compound, space group, system, functional, thermoelectric power (TEP) at 300 K with doping of 1e+18 per cubic centimetre [μV/K], thermoelectric power (TEP) at 300 K with doping of 1e+19 per cubic centimetre [μV/K], thermoelectric power (TEP) at 300 K with doping of 1e+20 per cubic centimetre [μV/K], thermoelectric power (TEP) at 300 K with doping of 1e+21 per cubic centimetre [μV/K]
ZrI2 (zirconium(II) iodide), Pmn2_1, electrons, HSE06+SOC, -652, -454, -258, -87
Ba2ZnZrS5, Cmc21, electrons, HSE06+SOC, -488, -293, -121, -18